{"compound": "AlN(10-10), with one NH2 on each top Al and one H on each top N", "system": "Mg atom (in C5H5Mg; bonded to 3 C, and to 2 N of the surface) of the adsorbed product of the step N-H* + MgCp2 → N-Mg(C5H5)* + CpH, coverage 1.08 per nm²", "method": "r²SCAN+rVV10", "remark": "the product may have lower forms", "shortest bond length Mg-C [Å]": 2.30, "longest bond length Mg-C [Å]": 2.53, "shortest bond length Mg-N (to the surface) [Å]": 2.05, "longest bond length Mg-N (to the surface) [Å]": 2.14, "height above the adsorbate-free surface's top heavy atom [Å]": 0.3}